DFT results

Lu2AlGaO6 (R3) by PBE+D3 (remark: doubtful: it includes the strain energy of another functional's geometry) → energy of mixing from LuAlO3 and LuGaO3 in the R32 structure -3.003 meV/atom